diamond cubic Si (Fd-3m), interstitial Fe, charge 0, spin 1, about Td symmetry, nucleus: Si with 4 Si at 2.34 to 2.36 Å, 4.74 Å from the atom with the most spin, mean of 4 alike / HSE06 hybrid DFT (remark: the isotropic part lacks core polarization) / principal ²⁹Si hyperfine value (smallest in size): 4.62 MHz / principal ²⁹Si hyperfine value (middle in size): 6.01 MHz / principal ²⁹Si hyperfine value (largest in size): 6.01 MHz